DFT results

Compound & Symmetry & Case & Functional & Cell volume per atom [A^3/atom] \\
\hline
SiGeSe2S2 & P21 & 2 + 2 superlattice & PET-MAD-S 1.6+D3(BJ) (machine-learned potential) & 25.3 \\